Calculated properties

compound, functional, remark, activation energy E_a (reference: reactants adsorbed separately) [eV]
reaction NH2* + O* → NH* + OH* on Ru/Si-terminated CsCl-type RuSi(110), r²SCAN+rVV10//rev-vdW-DF2, the same calculation in rev-vdW-DF2 missed its lab check; a lower minimum lies just before the saddle, 0.66